Computed values

Task: estimate the r²SCAN result for WTi<sub>2</sub>HfN<sub>4</sub> (space group Pmm2).
Answer: electron-phonon coupling constant λ 0.645 and electrons' mean free path at 300 K 3.152 nm

Q: What does r²SCAN give for dipalladium silicide (space group Immm)?
A: The electron-phonon coupling constant λ is 0.335 and the electrons' mean free path at 300 K is 12.46 nm.

Q: What does r²SCAN give for PdRhV<sub>6</sub> (space group Pm-3)?
A: The electron-phonon coupling constant λ is 0.749 and the electrons' mean free path at 300 K is 2.078 nm.

Q: What does r²SCAN give for alpha-tungsten diphosphide?
A: The electron-phonon coupling constant λ is 0.370 and the electrons' mean free path at 300 K is 5.636 nm.

Q: What does r²SCAN give for IrNiCu2 (space group Pmm2)?
A: The electron-phonon coupling constant λ is 0.387 and the electrons' mean free path at 300 K is 4.993 nm.

Q: What does r²SCAN give for LiMoTiZr (space group F-43m)?
A: The electron-phonon coupling constant λ is 0.513 and the electrons' mean free path at 300 K is 4.497 nm.

Q: What does r²SCAN give for VTi<sub>2</sub>Ge<sub>2</sub>Si<sub>4</sub> (space group C222)?
A: The electron-phonon coupling constant λ is 0.248 and the electrons' mean free path at 300 K is 12.19 nm.

Q: What does PBEsol give for Y2CuAu (space group Fm-3m)?
A: The electron-phonon coupling constant λ is 0.446 and the electrons' mean free path at 300 K is 5.511 nm.

Q: What does r²SCAN give for PtCu2Al4 (space group Cmmm)?
A: The electron-phonon coupling constant λ is 0.265 and the electrons' mean free path at 300 K is 22.35 nm.

Task: estimate the r²SCAN result for CuMo<sub>3</sub>Ti<sub>4</sub> (space group Pmmm).
Answer: electron-phonon coupling constant λ 0.804 and electrons' mean free path at 300 K 2.686 nm

Q: What does PBEsol give for NbZr<sub>2</sub> (space group Cmcm) (remark: doubtful)?
A: The electron-phonon coupling constant λ is 1.734 and the electrons' mean free path at 300 K is 1.114 nm.

Task: estimate the PBEsol result for SnTaTi<sub>2</sub> (space group Ama2) (remark: doubtful).
Answer: electron-phonon coupling constant λ 1.357 and electrons' mean free path at 300 K 0.798 nm

Task: estimate the r²SCAN result for Cu<sub>2</sub>PtTi (space group Cmcm).
Answer: electron-phonon coupling constant λ 0.497 and electrons' mean free path at 300 K 3.121 nm

Task: estimate the PBEsol result for Pd<sub>4</sub>NbHf (space group Pmmm) (in the TaNbPd<sub>4</sub> lattice).
Answer: electron-phonon coupling constant λ 0.367 and electrons' mean free path at 300 K 7.676 nm

Task: estimate the r²SCAN result for ScPdAg (space group Cmcm) (on the lattice of ScPdZn).
Answer: electron-phonon coupling constant λ 0.342 and electrons' mean free path at 300 K 7.542 nm

Task: estimate the r²SCAN result for InCuPdHf (space group F-43m).
Answer: electron-phonon coupling constant λ 0.344 and electrons' mean free path at 300 K 6.967 nm

Task: estimate the r²SCAN result for TiRuPdPt (space group Pmmm).
Answer: electron-phonon coupling constant λ 0.428 and electrons' mean free path at 300 K 5.014 nm

Task: estimate the r²SCAN result for WZrTaSi<sub>6</sub> (space group Fmm2).
Answer: electron-phonon coupling constant λ 0.347 and electrons' mean free path at 300 K 9.532 nm

Task: estimate the r²SCAN result for In<sub>2</sub>Zn<sub>6</sub>N (space group Fm-3m).
Answer: electron-phonon coupling constant λ 0.852 and electrons' mean free path at 300 K 5.593 nm

Task: estimate the PBEsol result for RhRu<sub>7</sub> (space group Fm-3m).
Answer: electron-phonon coupling constant λ 0.660 and electrons' mean free path at 300 K 5.923 nm

Q: What does r²SCAN give for Nb<sub>2</sub>Ta<sub>2</sub>CN (space group Imm2) (in the Ta<sub>2</sub>Mo<sub>2</sub>CN lattice)?
A: The electron-phonon coupling constant λ is 1.246 and the electrons' mean free path at 300 K is 1.693 nm.

Q: What does r²SCAN give for GaAg<sub>3</sub>La<sub>2</sub> (space group Cm)?
A: The electron-phonon coupling constant λ is 0.476 and the electrons' mean free path at 300 K is 4.191 nm.

Task: estimate the r²SCAN result for NbWMo2 (space group F-43m).
Answer: electron-phonon coupling constant λ 0.298 and electrons' mean free path at 300 K 15.04 nm

Q: What does r²SCAN give for AlAuTi (space group Immm)?
A: The electron-phonon coupling constant λ is 0.659 and the electrons' mean free path at 300 K is 2.889 nm.